Computed values

We ran r2SCAN on silver at a Σ = 19 (331)[1-10] symmetrical tilt boundary in an fcc copper bicrystal (substituting for Cu on the boundary plane, one solute atom per 1.11 nm²) (remark: this method missed its lab check) and found that its solute binding energy relative to a substitutional site in bulk Cu, negative if bound is -0.34 eV.